According to GGA-PBEsol, MoAl4 in I4/m has a density of states within about 0.2 eV of the Fermi energy of 0.519 states/eV per atom, an isotropically averaged Drude plasma energy of 2.705 eV, a bare in-plane plasma frequency ω_p,ab of 2.756 eV, a c-axis Drude plasma frequency of 2.598 eV, a direction-averaged ρλ of 20.84 10⁻¹⁶ Ω m² and a ρλ figure of merit for basal-plane transport of 19.74 10⁻¹⁶ Ω m². At the r²SCAN level, ScMoSnN in P6₃mc shows a density of states within about 0.2 eV of the Fermi energy of 0.312 states/eV per atom. At the r2SCAN+D3(BJ)-ATM level, Si₅C₃ in R3m (ε_[0001] = -2%, uniaxial) shows a density of states within about 0.2 eV of the Fermi energy of 0.141 states/eV per atom, an elastic strain energy of 6.650 meV/atom and a uniaxial normal stress (compression negative) of -7.982 GPa. According to r2SCAN+rVV10, TaCo₂B₄ in Immm has a density of states within about 0.2 eV of the Fermi energy of 0.243 states/eV per atom. According to sX-LDA, Ta₂MoAu in Fm-3m has a density of states within about 0.2 eV of the Fermi energy of 0.745 states/eV per atom and an average Fermi velocity of 4.260 10⁵ m/s. According to HSE, Sc₂SbSe in P4/mmm has a density of states within about 0.2 eV of the Fermi energy of 0.314 states/eV per atom and an average Fermi velocity of 7.721 10⁵ m/s. At the GGA-PBEsol level, Ag₂HgSbTe₄ in I-42m shows a density of states within about 0.2 eV of the Fermi energy of 0.436 states/eV per atom, a Hill-averaged shear modulus G_H of 8.30 GPa, an aggregate Young's modulus Y (VRH) of 23.43 GPa, an elastic stiffness c11 of 54.34 GPa, an elastic stiffness c12 of 40.35 GPa and an elastic stiffness c13 of 39.81 GPa. According to GGA-PBEsol, Sn₇Ge in I-42m has a density of states within about 0.2 eV of the Fermi energy of 0.515 states/eV per atom. At the HSE level, TiZrVSe6 in R3 shows a density of states within about 0.2 eV of the Fermi energy of 0.279 states/eV per atom, a spin polarization P close to the Fermi level of 50.24 % and a maximum spin magnetic moment on a single atom of 1.693 Bohr magnetons. According to HSE12s, CdZn₂As₂ in R-3m has a density of states within about 0.2 eV of the Fermi energy of 0.146 states/eV per atom. According to r2SCAN+SOC, ScZr₂ in I4/mmm has a density of states within about 0.2 eV of the Fermi energy of 1.565 states/eV per atom. At the TPSS level, Ba₂MgCu in R3m shows a density of states within about 0.2 eV of the Fermi energy of 0.890 states/eV per atom and an average Fermi velocity of 3.499 10⁵ m/s. At the DFT-LDA level, Ti₅Ta in P-62m shows a density of states within about 0.2 eV of the Fermi energy of 1.483 states/eV per atom. At the HISS level, W₅Mo₃ in P-4m2 (remark: doubtful) shows a density of states within about 0.2 eV of the Fermi energy of 0.211 states/eV per atom. According to WC, ScZrV₂P₂ in I4mm has a density of states within about 0.2 eV of the Fermi energy of 0.417 states/eV per atom. At the GGA-PBEsol level, TiNbSi3C5 in P3m1 shows a density of states within about 0.2 eV of the Fermi energy of 0.419 states/eV per atom. According to r2SCAN+rVV10, Mg₂NbPd₃ in P4/mmm (biaxial ε_∥ = -1%, (100) plane) has a density of states within about 0.2 eV of the Fermi energy of 0.376 states/eV per atom. According to vdW-DF, NiCo₃Si₄ in R3 has a density of states within about 0.2 eV of the Fermi energy of 0.392 states/eV per atom. At the HSE level, NiGaAs in P4/nmm shows a density of states within about 0.2 eV of the Fermi energy of 0.308 states/eV per atom. At the MGGAC level, TaW₃Ru₂ in Cmmm shows a density of states within about 0.2 eV of the Fermi energy of 0.968 states/eV per atom. According to r²SCAN, BaPdZn2Ga in Imm2 (at 2 GPa) has a density of states within about 0.2 eV of the Fermi energy of 0.453 states/eV per atom. At the SCAN+rVV10 level, Mn₂B₂Si in Cmmm (biaxial ε_∥ = -2.4%, (001) plane) shows a density of states within about 0.2 eV of the Fermi energy of 0.325 states/eV per atom, an elastic strain energy of 22.86 meV/atom and a mean in-plane normal stress in the tension-positive convention of -17.58 GPa. According to HSE, Pd3Pt in I4/mmm has a density of states within about 0.2 eV of the Fermi energy of 1.283 states/eV per atom and an average Fermi velocity of 3.463 10⁵ m/s. At the HSE level, NbSi₃C₃Sn in Pm shows a density of states within about 0.2 eV of the Fermi energy of 0.241 states/eV per atom.